We ran DFT-r2SCAN on Na5Cm4Si4O16F [I-4] and found that its calculated lowest direct bandgap is 4.32 eV. When Sc5 Se1 Sn3 [P6_3/mcm] is calculated with DFT-r2SCAN, the main component Vzz of the EFG tensor at Sn is 12.3 ×10²¹ V/m², the η of the EFG at Sn is 0.06, the main component Vzz of the EFG tensor at Se is -5.52 ×10²¹ V/m² and the η of the EFG at Se is 0.00. When Er2 Mo1 O6 [C2/c] is calculated with DFT-r2SCAN, the energy separation between the two highest valence bands is 0.31 eV. When Ga16 Ir3 La4 [P4/mmm] is calculated with DFT-r2SCAN, the interband imaginary permittivity ε″ at 3 eV is 18 and the interband imaginary permittivity ε″ at 5 eV is 11. When BaAg2GeTe3Se [P1] is calculated with r2SCAN + spin-orbit coupling, the magnitude of the valence-band spin splitting is 120 meV and the conduction-electron spin splitting is 84 meV. When Al1 F6 Sc1 [R-3] is calculated with DFT-HSE06, the calculated lowest direct bandgap is 9.41 eV and the calculated band gap with SOC is 9.39 eV. We ran DFT-r2SCAN on Y2Pt2Ag [P4/mbm] and found that its mean Bader basin volume V_Bader of Y is 14.7 Å^3, its mean Bader basin volume V_Bader of Pt is 26.9 Å^3 and its mean Bader basin volume V_Bader of Ag is 24.3 Å^3. We ran DFT-r2SCAN on Al2 Au4 Mg3 [C2/m] and found that its DOS at EF with SOC is 0.28 per eV per atom. When N2 W1 Y1 [Pnma] is calculated with DFT-r2SCAN, the mean Bader basin volume V_Bader of Y is 11.7 Å^3, the mean Bader basin volume V_Bader of W is 13.2 Å^3 and the mean Bader basin volume V_Bader of N is 11.5 Å^3. When Sc2Pt3Ge2 [Pbam] is calculated with DFT-r2SCAN, the shear modulus of elasticity is 80.5 GPa, the Young's modulus is 208 GPa, the Poisson ratio (ν) is 0.29, the mass density is 11.6 g/cm^3, the incompressibility K is 165 GPa and the elastic anisotropy index Aᵁ is 0.10. We ran r2SCAN+U+rVV10 shifted to the HSE06 gap on CoScCl6 [C2] and found that its direct absorption onset at α = 1 μm⁻¹ is 3.60 eV, its calculated absorption onset relative to the band gap is 0.18 eV, its direct absorption onset at α = 10 μm⁻¹ is 3.70 eV, its α_direct at λ = 589 nm is 0.00 per μm and its ideal solar conversion efficiency of a 0.5 micron thick PV cell without phonon-assisted absorption is 0.8 %. We ran DFT-r2SCAN on Ba2 Pd3 Sr2 [C2/m] and found that its ΔEf is -0.47 eV per atom. We ran DFT-r2SCAN on Cl2 Cu1 O6 Se2 Sr2 [P2_1/c] and found that its shear modulus of elasticity is 26.9 GPa, its Young's modulus is 69.3 GPa, its Poisson ratio (ν) is 0.29, its mass density is 4.42 g/cm^3, its incompressibility K is 52.8 GPa and its elastic anisotropy index Aᵁ is 0.83. When Mo7 Nb9 [Pm-3m] is calculated with DFT-r2SCAN, the reflectivity (450 nm) is 58 %, the reflectivity (550 nm) is 56 %, the reflectivity (633 nm) is 57 % and the reflectivity (650 nm) is 58 %. We ran DFT-r2SCAN on Mg2 Mn3 S8 Ti1 [C2/m] and found that its volume is 19.7 Å3/atom. When B1 Co2 La1 P1 [I4mm] is calculated with DFT-r2SCAN, the interband imaginary permittivity ε″ at 3 eV is 13 and the interband imaginary permittivity ε″ at 5 eV is 9.5. When As3 Cs1 Mg3 Zn1 [Pmm2] is calculated with r2SCAN+rVV10, the 4p-projected electron count per As site in the occupied bands is 4.9 and the centroid of the occupied As 4p PDOS (E_VBM = 0) is -1.81 eV. When La1 Na1 P2 Se6 [P-1] is calculated with r2SCAN+rVV10, the E_hull is 0.0 meV/atom, the crystal binding energy relative to isolated atoms is 3.82 eV per atom and the mass density is 4.40 g/cm^3. We ran r2SCAN+rVV10 on C10H10O4 [P-1] and found that its m* of holes at 19° from the c-axis is 2.9 m0, its hole effective mass mh* at 20° from the b* axis is 16 m0 and its hole mass 5° off the bc-plane normal is 22 m0. We ran DFT-HSE06 on F1 Na5 O16 Si4 Sm4 [I-4] (remark: 4f levels left out) and found that its calculated E_gap is 6.46 eV. We ran DFT-r2SCAN on Fe1 Ir1 Rh1 Ta1 [I-4m2] and found that its maximum spin moment within an atomic sphere is 3.05 Bohr magnetons. When Ag3 F8 Li3 Zn1 [R-3m] is calculated with DFT-r2SCAN, the r2SCAN gap without SOC is 2.45 eV. We ran DFT-r2SCAN on Ba2 O12 Pt3 Sb1 [R-3m] and found that its ρλ figure of merit along the worst transport axis is 73.9 ×10⁻¹⁶ Ω m² and its degree of transport spin polarisation is -100 %. When As1 Pt4 Sn3 Sr2 [P-4m2] is calculated with DFT-r2SCAN, the ħω_p is 4.37 eV, the rms band velocity at the Fermi level is 6.28 ×10⁵ m/s, the electrical resistivity times electron MFP is 16.7 ×10⁻¹⁶ Ω m², the plasma frequency along the direction where it is lowest is 2.13 eV, the maximum Drude plasma frequency is 5.14 eV and the ρλ along the most favorable axis is 12.0 ×10⁻¹⁶ Ω m². We ran DFT-HSE06 on Ba1 Li2 Se4 Si1 [I-42m] and found that its calculated lowest direct bandgap is 2.81 eV and its calculated band gap with SOC is 2.80 eV. As measured, Ba1 Li2 Se4 Si1 (I-42m) has a band gap of 2.47 eV (tetragonal). We ran r2SCAN+U+rVV10 on AgCoCl3 [C2/c] and found that its electron band mass is 8.70 m0. We ran DFT-r2SCAN on Co6 Sc5 Ta1 [Immm] and found that its mean Bader charge on scandium atoms is 1.45 e, its mean Bader charge on tantalum atoms is 0.81 e and its mean Bader charge on cobalt atoms is -1.34 e. When C15H10F5NO [Cc] is calculated with DFT-HSE06, the calculated E_gap is 4.63 eV. When B4 Ru1 W1 [P-6m2] is calculated with DFT-r2SCAN, the 5d-projected electron count per W site in the occupied bands is 4.8, the barycentre of the filled part of the W 5d band referenced to the Fermi energy is -3.31 eV, the 4d-projected electron count per Ru site in the occupied bands is 7.0, the barycentre of the filled part of the Ru 4d band referenced to the Fermi energy is -3.90 eV, the 2p-projected electron count per B site in the occupied bands is 2.4 and the barycentre of the filled part of the B 2p band referenced to the Fermi energy is -4.88 eV. We ran DFT-r2SCAN on B2 Ir3 Nd1 [P6/mmm] and found that its DOS at EF with SOC is 0.39 per eV per atom. When ZnAlSn2As4 [I-42m] is calculated with r2SCAN+rVV10, the absolute value of the nuclear quadrupole coupling constant of arsenic is 88.0 MHz and the highest nuclear quadrupole resonance frequency of arsenic is 47.7 MHz. When Co1 Li2 Rh1 Si2 Ti2 [P-4m2] is calculated with DFT-r2SCAN, the volume is 12.3 Å3/atom.